First-principles data

HSE06 hybrid DFT run on SrHOCl [P6₃mc], +0.75% biaxial strain in the (11-20) plane finished: lattice strain Δd/d_0 of the (112̄0) planes = -0.557 %
r2SCAN meta-GGA run on ZnCuAs [P6₃mc], -4.5% biaxial strain in the (11-20) plane finished: lattice strain Δd/d_0 of the (112̄0) planes = 3.325 %
r2SCAN meta-GGA run on h-zirconium ruthenium phosphide, -0.5% biaxial strain in the (11-20) plane finished: lattice strain Δd/d_0 of the (112̄0) planes = 0.451 %
r2SCAN meta-GGA run on Ga₃AuZr₂ [R3̄m], +1.2% biaxial strain in the (11-20) plane finished: lattice strain Δd/d_0 of the (112̄0) planes = -0.826 %
HSE06 hybrid DFT run on ordered Cd₀.₁₂₅Zn₀.₈₇₅O [P3m1], -1% biaxial strain in the (11-20) plane finished: lattice strain Δd/d_0 of the (112̄0) planes = 1.112 %
r2SCAN meta-GGA run on Bi₃CuAuCo [P3̄m1], -2.4% biaxial strain in the (11-20) plane finished: lattice strain Δd/d_0 of the (112̄0) planes = 2.820 %
r2SCAN meta-GGA run on 2H-elemental silicon, -3.6% biaxial strain in the (11-20) plane finished: lattice strain Δd/d_0 of the (112̄0) planes = 2.037 %
r2SCAN meta-GGA run on ZnAuPt₂Ba₄ [P6̄m2], +1.6% biaxial strain in the (11-20) plane finished: lattice strain Δd/d_0 of the (112̄0) planes = -1.259 %
r2SCAN meta-GGA run on BaGe4O9 [P321], +0.8% biaxial strain in the (11-20) plane finished: lattice strain Δd/d_0 of the (112̄0) planes = -0.670 %
HSE06 hybrid DFT run on Mg₇S₂Se₂Te₃ [R3m], -0.75% biaxial strain in the (11-20) plane finished: lattice strain Δd/d_0 of the (112̄0) planes = 0.675 %
r2SCAN meta-GGA run on SnNiAu [P6̄2m], +1.6% biaxial strain in the (11-20) plane finished: lattice strain Δd/d_0 of the (112̄0) planes = -2.460 %
DFT (PBEsol) run on Sc₄SeTe₂ [R3̄m], -1% biaxial strain in the (11-20) plane finished: lattice strain Δd/d_0 of the (112̄0) planes = 0.800 %
r2SCAN meta-GGA run on TaHf₂Cu₆As₆ [P3̄1m], +1.5% biaxial strain in the (11-20) plane finished: lattice strain Δd/d_0 of the (112̄0) planes = -1.438 %
HSE06 hybrid DFT run on trimagnesium dinitride [P3̄m1], +1.5% biaxial strain in the (11-20) plane finished: lattice strain Δd/d_0 of the (112̄0) planes = -0.982 %
r2SCAN meta-GGA run on GeSi7C2 [R3m], -1.5% biaxial strain in the (11-20) plane finished: lattice strain Δd/d_0 of the (112̄0) planes = 0.901 %